Simulation summary

| formula | symmetry | case | theory | remark | result |
|---|---|---|---|---|---|
| GaAlO3 | #155 | H_i defect | r2SCAN with HSE06 band edges | - | (1+/1-) CTL above the VBM 5.12 eV; (1+/1-) CTL below the CBM 0.91 eV |
| Ca2CuF8 | #12 | (110) facet, F-terminated, with F and Ca beneath, from the bulk band edges | DFT-r2SCAN | The electron affinity lies outside the usual range, so it may be wrong | electron affinity (EA) 8.14 eV |
| In0.25Gd1.75O3 | Ia-3 | random alloy | DFT-r2SCAN | - | mixing energy 18.2 meV/atom; solid-solution interaction parameter W 0.416 eV per shared site; net spin moment ms 0.00 μB per atom; density 7.58 g/cm^3; relative volume deviation from Vegard's law 0.1 % |
| MoCoB | #62 | Cu in dilute solid solution | DFT-r2SCAN | it replaces Co | enthalpy of dissolution per solute atom at saturation 0.89 eV; volume change 1.5 Å³ per solute atom |
| AgGaTeSe | #9 | Si_Ga defect | r2SCAN+rVV10 with HSE06 band edges | further charges may be stable | (1+/1-) CTL above the VBM 1.19 eV; (1+/1-) CTL below the CBM 0.10 eV |
| TiTaMoGa | #99 | (101) facet, terminated by a half-occupied layer of Mo, with Ti beneath and, on the other side, terminated by a half-occupied layer of Mo, with Ta beneath | DFT-r2SCAN | - | average surface energy 2.59 J m-2; mean direction-averaged surface stress (tensile positive) 1.7 N/m |
| neodymium iodate (Nd(IO3)3) | #14 | small hole polaron | DFT-r2SCAN | - | self-trapping energy 0.54 eV; trap level above the valence band edge 1.83 eV; lattice deformation energy 1.29 eV; barrier height for site-to-site hopping 0.30 eV |
| Sc2MoO6 | #136 | (101) facet, ScO-terminated, with O beneath, from the bulk band edges | DFT-r2SCAN | - | electron affinity (EA) 4.95 eV |
| zinc phosphorus trisulfide (Zn2P2S6) | #12 | Br_S defect, site 8j at 0.25 0.33 0.25 | r2SCAN+rVV10 with HSE06 band edges | further charges may be stable | 300 K emission peak width (FWHM) for capture of a VBM hole by the -1 charge state 0.46 eV |
| CuSi2P3 | Cc | Si vacancy, site 4a at 0.01 0.25 0.5 | r2SCAN with HSE06 band edges | - | no. of unpaired electrons for defect charge 0 0.00; no. of unpaired electrons for defect charge -2 0.00; no. of unpaired electrons for defect charge -3 1 |
| AuCu3-type YIn3 | Pm-3m | (100) surface, ending in YIn over 2 In | DFT-r2SCAN | - | WF 3.39 eV |
| parascandolaite (potassium magnesium fluoride) | - | S_F defect | r2SCAN with HSE06 band edges | further charges may be stable | no. of unpaired electrons for defect charge +3 0.00; no. of unpaired electrons for defect charge +2 1; no. of unpaired electrons for defect charge +1 2; no. of unpaired electrons for defect charge 0 1; no. of unpaired electrons for defect charge -1 0.00 |